Simulation summary

uncovered (110) face of molybdenum, surface Mo atom (bonded to 10 Mo, and to C of the adsorbate; level with the adsorbate-free surface's top heavy atom) beside intact adsorbed imidazole, coverage 0.89 per nm² by RPBE ΔSCF on r²SCAN+rVV10 geometries (remark: its lab check passed, but had no case like this) => binding energy of the Mo 3d5/2 photoemission line (zero at the Fermi level, calibrated using one measured line) 227.65 eV, EB(Mo 3d5/2) − EB(substrate Mo 3d5/2) -0.24 eV